Ta3W5 [Im-3m] by DFT-HSE06 (remark: doubtful: it includes the strain energy of another functional's geometry) → enthalpy of formation -0.1 eV atom⁻¹
tetragonal Ta<sub>2</sub>TiC<sub>3</sub> [P4/nmm, tetragonal] by DFT-r2SCAN → enthalpy of formation -0.9 eV atom⁻¹
rhombohedral Ti<sub>2</sub>MnB<sub>6</sub> [R-3m, rhombohedral] by DFT-PBEsol → enthalpy of formation -0.8 eV atom⁻¹
tetragonal ordered Rb<sub>0.5</sub>K<sub>0.5</sub>MgSb [P4mm, tetragonal] by MS2 (remark: doubtful: it includes the strain energy of another functional's geometry) → enthalpy of formation -0.6 eV atom⁻¹
tetragonal MnSi<sub>2</sub> [P4/mmm, tetragonal] by DFT-HSE06 → enthalpy of formation 0.1 eV atom⁻¹
cubic Na<sub>4</sub>Br<sub>3</sub>F [Pm-3m, cubic] by MS2 (remark: doubtful: it includes the strain energy of another functional's geometry) → enthalpy of formation -1.8 eV atom⁻¹
tetragonal NbPt<sub>6</sub>Ga [P4/mmm, tetragonal] by WC (remark: doubtful: it includes the strain energy of another functional's geometry) → enthalpy of formation -0.6 eV atom⁻¹
orthorhombic CdHgZnSe<sub>3</sub> [Imm2, orthorhombic] by WC → enthalpy of formation -0.5 eV atom⁻¹